crystal & theory & remark & result \\
\hline
amorphous Al38Zr24Ta21Nb17 oxide & r²SCAN & a learned potential made the glass & static dielectric constant 16.5 \\
a-Fe0.68Co0.19Sc0.13 & r²SCAN & a learned potential made the glass & density 6.983 g/cm³; mean coordination 12.5; mean bond length 2.649 Å; formation energy 0.0385 eV/atom \\
non-crystalline Ta0.57Al0.43O2.07 & r2SCAN with HSE06's shift & a learned potential made the glass & calculated Tauc gap 4.97 eV; refractive index at 633 nm 1.913 \\
non-crystalline Se0.67In0.2Ge0.13 & r2SCAN with HSE06's shift & a learned potential made the glass & refractive index at 1550 nm 2.670 \\
amorphous Si62Mg17Y11Al10 oxynitride with 56% N & r²SCAN & a learned potential made the glass & static dielectric constant 10.1 \\
amorphous In44Sn29Hf22Zn5 oxide & r2SCAN+rVV10 & a learned potential made the glass & density 7.385 g/cm³; Young's modulus 126 GPa; mean coordination of the cations 5.89; mean bond length 2.117 Å; formation energy -2.23 eV/atom \\
non-crystalline Te0.87As0.13 & r2SCAN with HSE06's shift & a learned potential made the glass & refractive index at 1550 nm 4.903 \\
non-crystalline Te0.76Si0.24 & r²SCAN & a learned potential made the glass & static dielectric constant 13.4 \\
amorphous Hf59Nb26Ge15 oxide & r2SCAN+rVV10 & a learned potential made the glass & density 7.290 g/cm³; Young's modulus 112 GPa; mean coordination of the cations 5.97; mean bond length 2.043 Å; formation energy -3.18 eV/atom \\
non-crystalline silicon boron aluminum oxynitride (Si0.81B0.12Al0.07O1.316N0.393) & r2SCAN with HSE06's shift & a learned potential made the glass & calculated Tauc gap 5.88 eV; refractive index at 633 nm 1.586 \\
non-crystalline Hf0.82Al0.12Ba0.06Ox & r²SCAN & a learned potential made the glass & static dielectric constant 17.8 \\
non-crystalline Te0.56Se0.24Ge0.11Sb0.09 & r2SCAN+rVV10 & a learned potential made the glass & density 5.284 g/cm³; Young's modulus 16.4 GPa; mean coordination 2.42; mean bond length 2.668 Å; formation energy -0.00180 eV/atom \\
amorphous In59Al23Zr18 oxide & r2SCAN with HSE06's shift & a learned potential made the glass & refractive index at 633 nm 2.018 \\
amorphous Si40H36N19O5 at 2.348 g/cm³ & r²SCAN & a learned potential made the glass & static dielectric constant 8.73 \\
non-crystalline Ti0.38Pb0.27Nb0.2Ta0.15O1.9 & r²SCAN & a learned potential made the glass & static dielectric constant 26.7 \\
non-crystalline Al0.51Si0.29Ca0.2O1.54 & r2SCAN+rVV10 & a learned potential made the glass & density 2.808 g/cm³; Young's modulus 92.6 GPa; mean coordination of the cations 4.56; mean bond length 1.919 Å; formation energy -3.19 eV/atom \\
non-crystalline Si0.56B0.25Ge0.1Li0.09O1.74 & r2SCAN+rVV10 & a learned potential made the glass & density 2.347 g/cm³; Young's modulus 50.5 GPa; mean coordination of the cations 3.76; mean bond length 1.613 Å; formation energy -2.70 eV/atom \\
non-crystalline Si0.66La0.24Al0.1O1.83 & r²SCAN & a learned potential made the glass & static dielectric constant 7.93 \\
non-crystalline Sn0.7Ga0.16Hf0.14O1.92 & r2SCAN with HSE06's shift & a learned potential made the glass & refractive index at 633 nm 2.059 \\
non-crystalline Se0.66Ge0.22S0.12 & r²SCAN & a learned potential made the glass & static dielectric constant 7.14 \\
non-crystalline SiNH (atomic ratio Si:N:H = 53:31:16, density 2.322 g/cm³) & r²SCAN & a learned potential made the glass & static dielectric constant 10.5 \\
non-crystalline Ta0.64Lu0.36O2.14 & r2SCAN+rVV10 & a learned potential made the glass & density 8.063 g/cm³; Young's modulus 100 GPa; mean coordination of the cations 5.96; mean bond length 2.081 Å; formation energy -3.28 eV/atom \\
amorphous Ga25Te67Se8 & r2SCAN+rVV10 & a learned potential made the glass & density 5.345 g/cm³; Young's modulus 22.6 GPa; mean coordination 2.82; mean bond length 2.671 Å; formation energy -0.179 eV/atom \\
non-crystalline silicon aluminum oxynitride (Si0.81Al0.19O0.799N0.737) & r²SCAN & a learned potential made the glass & static dielectric constant 6.87 \\